First-principles data

[r2SCAN meta-GGA] Zr6FeRu5 intermetallic (Immm, no. 71): shear modulus = 80.0 GPa, elastic modulus (E) = 209 GPa, lateral contraction ratio ν = 0.31, crystal density = 8.94 g cm⁻³, modulus of hydrostatic compression = 182 GPa, A^U = 0.44
[r2SCAN meta-GGA] ScNi5Sb (scandium nickel antimonide) (P4/mmm, no. 123): N(E_F) = 0.18 per eV per atom
[r2SCAN meta-GGA] MgNi12Ga3 intermetallic (P4/mmm, no. 123): net magnetization = 0.3 μ_B/atom
[r2SCAN+U shifted to the HSE06 gap] Li2Al2CrSbO8 (Cm): index of refraction at 18° to the a-axis for a wavelength of 589 nm = 1.85, RI at 589 nm (18° from the c axis) = 1.87, refractive index along the b axis at 589 nm = 1.88
[r2SCAN shifted to the HSE06 gap] URbBS4 (P2_1/m, no. 11): index of refraction at 589 nm almost perpendicular to the ab-plane = 2.30, refractive index along the b axis at 589 nm = 2.61, index of refraction at 5° to the a-axis for a wavelength of 589 nm = 2.64
[r2SCAN meta-GGA] Mg3Pd2Cu intermetallic (P4/mmm, no. 123): mean Bader basin volume V_Bader of Mg = 5.6 Å³, mean Bader basin volume V_Bader of Pd = 26.3 Å³, mean Bader basin volume V_Bader of Cu = 23.8 Å³
[r2SCAN+U] Ba3Mn2ScO9 (barium manganese scandium oxide) (P-3m1, no. 164): plasma frequency = 1.41 eV, root-mean-square Fermi velocity = 1.77 ×10⁵ m/s, product of electrical resistivity ρ and carrier mean free path λ = 46.7 ×10⁻¹⁶ Ω m², lowest plasma frequency ω_p = 1.04 eV, largest principal value of ω_p = 1.57 eV, product of resistivity and electron mean free path along the most favourable axis = 38.4 ×10⁻¹⁶ Ω m²
[r2SCAN meta-GGA] BaRu2Xe5F22 (Fmmm): size of the Ru NMR quadrupolar coupling C_Q = 32.5 MHz, maximum ruthenium nuclear quadrupole resonance (NQR) frequency = 9.75 MHz